Simulation summary

[DD-PBE0 on HSE06 geometries] 4H-SiC, point defect Cd_Si, 4H host, h site of the Si sublattice, +1 charge state, spin-3/2, near-C3v symmetry: spin population summed over all C atoms = 2.62 electrons, spin population summed over all Cd atoms = 0.23 electrons, spin population summed over all Si atoms = 0.16 electrons